Computed values

Formula	System	Theory	Remark	Result
substrate-free HfO<sub>2</sub> film with a thickness of 8 cation layers, cut parallel to the (110) plane of the polar Pca21 crystal	polar along c, each face carrying 2 H<sub>2</sub>O per 36 Å² surface cell	r2SCAN+rVV10	not checked against measurements	interlayer separation Δz between cation planes 1 and 2 (plane 1 at the surface, two-face average) 1.575 angstrom; interlayer separation Δz between cation planes 2 and 3 (plane 1 at the surface, two-face average) 2.035 angstrom; interlayer separation Δz between cation planes 3 and 4 (plane 1 at the surface, two-face average) 1.585 angstrom; interlayer separation Δz between cation planes 4 and 5 (plane 1 at the surface, two-face average) 2.039 angstrom
free-standing (011) slab of nonpolar orthorhombic (Pbcn) Hf<sub>0.5</sub>Zr<sub>0.5</sub>O<sub>2</sub> with 7 cation layers	indexing cell: 4.9 × 5.7 × 5.2 Å, cation order: alternating Hf/Zr planes, adsorbates: none	r2SCAN+rVV10	not checked against measurements	separation of cation layers 1 and 2 (layer 1 at the face with the higher vacuum level) 1.569 angstrom; separation of cation layers 2 and 3 (layer 1 at the face with the higher vacuum level) 1.953 angstrom; separation of cation layers 3 and 4 (layer 1 at the face with the higher vacuum level) 1.953 angstrom; separation of cation layers 4 and 5 (layer 1 at the face with the higher vacuum level) 1.953 angstrom; separation of cation layers 5 and 6 (layer 1 at the face with the higher vacuum level) 1.930 angstrom; separation of cation layers 6 and 7 (layer 1 at the face with the higher vacuum level) 1.576 angstrom
substrate-free ZrO<sub>2</sub> film with a thickness of 3 cation layers, cut parallel to the (111) plane of the polar Pca21 crystal	without surface passivation, polar axis along [001]	r2SCAN+rVV10	not checked against measurements	interplanar spacing of cation planes 1 and 2, indexed from the surface the polarization points toward 2.933 angstrom; interplanar spacing of cation planes 2 and 3, indexed from the surface the polarization points toward 2.967 angstrom
β-Ga<sub>2</sub>O<sub>3</sub>(010) slab in vacuum (7 cation layers, bulk space group C2/m)	indices based on a 12.2 × 3.0 × 5.8 Å unit cell, bare surfaces	r2SCAN+rVV10	not checked against measurements; it may have no barrier to the lower form; only metastable	separation of cation layers 1 and 2 (layer 1 at the face with the higher vacuum level) 1.542 angstrom; separation of cation layers 2 and 3 (layer 1 at the face with the higher vacuum level) 1.481 angstrom; separation of cation layers 3 and 4 (layer 1 at the face with the higher vacuum level) 1.582 angstrom; separation of cation layers 4 and 5 (layer 1 at the face with the higher vacuum level) 1.444 angstrom; separation of cation layers 5 and 6 (layer 1 at the face with the higher vacuum level) 1.684 angstrom; separation of cation layers 6 and 7 (layer 1 at the face with the higher vacuum level) 1.135 angstrom